DFT results

Task: estimate the rev-vdW-DF2 result for Nb3Se2 (I4/mmm, No. 139).
Answer: calculated VBM–CBM gap 0.00 eV